{"formula": "the gas-phase dissociative ionization e⁻ + B(AsH3) → B + AsH3⁺ + 2 e⁻", "xc": "PBE0-D3(BJ)//ωB97X-D3(BJ)", "remark": "not checked against measurements", "0 K thermochemical threshold energy [eV]": 10.16}
{"formula": "gas-phase ion-pair formation e⁻ + GaMe(NCO) → Ga(NCO)⁻ + CH3⁺ + e⁻", "xc": "ωB97M-V//ωB97X-D3(BJ)", "remark": "not checked against measurements", "0 K thermochemical threshold energy [eV]": 10.33}
{"formula": "the gas-phase dissociative electron attachment e⁻ + Ga(OH)3 → Ga(OH)2⁻ + OH", "xc": "B2GP-PLYP-D3(BJ)//ωB97X-D3(BJ)", "remark": "not checked against measurements", "0 K thermochemical threshold energy [eV]": 2.33}
{"formula": "dissociative attachment process e + AlHCl2 → H⁻ + AlCl2 in the gas phase", "xc": "CCSD(T)//ωB97X-D3(BJ)", "remark": "not checked against measurements", "0 K thermochemical threshold energy [eV]": 2.87}
{"formula": "gas-phase dissociative ionization e⁻ + Ti(OMe)4(OH2) → Ti(OMe)3(OH2) + OCH3⁺ (rearranged) + 2 e⁻", "xc": "ωB97M-V//ωB97X-D3(BJ)", "remark": "not checked against measurements", "0 K thermochemical threshold energy [eV]": 10.91}
{"formula": "dissociative attachment (e + MoI → Mo⁻ + I, gas phase)", "xc": "PBE0-D3(BJ)//ωB97X-D3(BJ)", "remark": "not checked against measurements; includes a large, rough spin-orbit shift", "0 K thermochemical threshold energy [eV]": 2.25}
{"formula": "gas-phase electron-impact dissociative ionization CF3CF2CHF2 + e⁻ → CF3⁺ + CHF2CF2 + 2e⁻", "case": "parent molecule: 1,1,1,2,2,3,3-heptafluoropropane", "xc": "PBE0-D3(BJ)//ωB97X-D3(BJ)", "0 K thermochemical threshold energy [eV]": 12.81}
{"formula": "gas-phase dissociative electron attachment e⁻ + TeH(OSiMe3) → Te(OSiMe3)⁻ + H", "xc": "CCSD(T)//ωB97X-D3(BJ)", "remark": "not checked against measurements", "0 K thermochemical threshold energy [eV]": 0.55}
{"formula": "gas-phase EI fragmentation pathway InH2(OH) + e⁻ → [InH2]⁺ + OH + 2e⁻", "xc": "B2GP-PLYP-D3(BJ)//ωB97X-D3(BJ)", "remark": "not checked against measurements", "0 K thermochemical threshold energy [eV]": 10.58}
{"formula": "gas-phase dissociative ionization e⁻ + SnH2(py) → SnH2 + pyridine⁺ + 2 e⁻", "case": "py: pyridine", "xc": "CCSD(T)//ωB97X-D3(BJ)", "remark": "not checked against measurements", "0 K thermochemical threshold energy [eV]": 10.14}
{"formula": "F-loss channel forming SiF2(NiPr2)⁻ in DEA to gaseous SiF3(NiPr2)", "xc": "B2GP-PLYP-D3(BJ)//ωB97X-D3(BJ)", "remark": "not checked against measurements", "0 K thermochemical threshold energy [eV]": 5.30}
{"formula": "gas-phase EI fragmentation pathway Ir(OH)3 + e⁻ → [Ir(OH)2]⁺ + OH + 2e⁻", "xc": "PBE0-D3(BJ)//ωB97X-D3(BJ)", "remark": "not checked against measurements; includes a large, rough spin-orbit shift", "0 K thermochemical threshold energy [eV]": 11.85}
{"formula": "gas-phase dissociative ionization e⁻ + Ru(allyl)I(CO)2 → Ru(allyl)(CO)2⁺ + I + 2 e⁻", "xc": "PBE0-D3(BJ)//ωB97X-D3(BJ)", "remark": "not checked against measurements", "0 K thermochemical threshold energy [eV]": 9.47}
{"formula": "gas-phase dissociative electron attachment e⁻ + HfF4(NCMe) → HfF3(NCMe) + F⁻", "case": "NCMe: acetonitrile", "xc": "PBE0-D3(BJ)//ωB97X-D3(BJ)", "remark": "not checked against measurements", "0 K thermochemical threshold energy [eV]": 3.00}
{"formula": "gas-phase dissociative ionization e⁻ + Ru(cod)(CO)2 → Ru(CO)2 + cod⁺ + 2 e⁻", "case": "cod: 1,5-cyclooctadiene", "xc": "B2GP-PLYP-D3(BJ)//ωB97X-D3(BJ)", "remark": "not checked against measurements", "0 K thermochemical threshold energy [eV]": 11.51}
{"formula": "the gas-phase dissociative ionization e⁻ + Si(nBu)F2 → Si(nBu)F + F⁺ + 2 e⁻", "xc": "PBE0-D3(BJ)//ωB97X-D3(BJ)", "remark": "not checked against measurements", "0 K thermochemical threshold energy [eV]": 22.65}
{"formula": "gas-phase dissociative electron attachment e⁻ + Zr(NEt2)4 → Zr(NEt2)3 + NEt2⁻", "xc": "ωB97M-V//ωB97X-D3(BJ)", "remark": "not checked against measurements", "0 K thermochemical threshold energy [eV]": 3.18}
{"formula": "the gas-phase dissociative ionization e⁻ + MoO2Cl2(SMe2) → MoOCl2(SMe2)⁺ + O + 2 e⁻", "xc": "PBE0-D3(BJ)//ωB97X-D3(BJ)", "remark": "not checked against measurements", "0 K thermochemical threshold energy [eV]": 12.47}
{"formula": "electron-induced heterolytic cleavage GaHCl2 → GaHCl⁺ + Cl⁻ in the gas phase", "xc": "ωB97M-V//ωB97X-D3(BJ)", "remark": "not checked against measurements", "0 K thermochemical threshold energy [eV]": 8.24}
{"formula": "gas-phase dissociative ionization e⁻ + AlMe2(NEtMe) → AlMe2⁺ + NEtMe + 2 e⁻", "xc": "PBE0-D3(BJ)//ωB97X-D3(BJ)", "remark": "not checked against measurements", "0 K thermochemical threshold energy [eV]": 10.01}
{"formula": "the gas-phase dissociative electron attachment e⁻ + NbOBr3 → NbBr3⁻ + O", "xc": "CCSD(T)//ωB97X-D3(BJ)", "remark": "not checked against measurements; a large triples correction", "0 K thermochemical threshold energy [eV]": 5.33}
{"formula": "gas-phase electron–AlF2Cl collision process yielding the AlFCl⁺ fragment ion, a neutral F atom and 2 free electrons", "xc": "r2SCAN-D4//ωB97X-D3(BJ)", "remark": "not checked against measurements", "0 K thermochemical threshold energy [eV]": 14.82}
{"formula": "gas-phase electron–HfH2F2 collision process yielding the HfH2F⁺ fragment ion, a neutral F atom and 2 free electrons", "xc": "ωB97M-V//ωB97X-D3(BJ)", "remark": "not checked against measurements", "0 K thermochemical threshold energy [eV]": 14.68}
{"formula": "gas-phase electron–GeClBr collision process yielding the GeCl⁺ fragment ion, a neutral Br atom and 2 free electrons", "xc": "r2SCAN-D4//ωB97X-D3(BJ)", "remark": "not checked against measurements", "0 K thermochemical threshold energy [eV]": 11.04}